{"compound": "CH2C(CH2)NC(CH2)N* → CH2C(CH2)N* + CH2CN* on Ni-terminated δ-Ni2Si(100) (b < a < c)", "method": "optB88-vdW//rev-vdW-DF2", "remark": "not checked against measurements", "reaction energy (each species adsorbed separately) [eV]": -0.50}
{"compound": "bare InN(11-20)", "system": "reaction Mg (adatom) + In (top layer) → Mg (top layer) + In (adatom) (an adatom's exchange into the top layer), in-plane supercell area 1.40 nm²", "method": "r²SCAN+rVV10", "zero-point correction to the activation barrier [eV]": -0.02, "zero-point correction to the reaction energy [eV]": 0.01}